formula & symmetry & case & theory & remark & result & expt. \\
\hline
Ti2AlN & P63/mmc & - & r2SCAN+D3(BJ) & - & density of states within about 0.4 eV of the Fermi energy 0.415 states/eV per atom & - \\
CsLiTeCl6 & P312 & (11-20) surface plane, thickness t = 6.6 Å & HSE03 & doubtful: it includes the strain energy of another functional's geometry & surface formation energy 0.16 J/m^2 & - \\
NiHgF6 & R-3 & gallium-on-mercury substitution, 1-in-4 replacement & PBEsol+SOC & - & net μ_spin per cell 1.008 μB; maximum site-projected spin moment 0.277 μB; max. abs. orbital moment on a single atom 0.015 μB & - \\
RbPt2Se3 & R-3m & - & LAK & - & calculated VBM–CBM gap 1.37 eV & - \\
HfSc2Pt2Ag3 & Amm2 & - & r²SCAN & - & calculated VBM–CBM gap 0.00 eV & - \\
Sc3RhGaAl2SnGe & Pm & - & HSE06 & - & calculated VBM–CBM gap 0.00 eV & - \\
ordered Cd0.25Hg0.75Se & I-42m & bismuth-on-selenium substitution, 1-in-16 replacement & PET-OMat-S (machine-learned potential) & - & substitution energy E_sub 1.49 eV & - \\
CeRu2Ge2 & I4/mmm & - & r²SCAN & - & density of states within about 0.4 eV of the Fermi energy 0.737 states/eV per atom; spin polarization around the Fermi energy 31.72 %; maximum site-projected spin moment 0.845 μB & ordered moment = 1.98 μB (for Ce) \\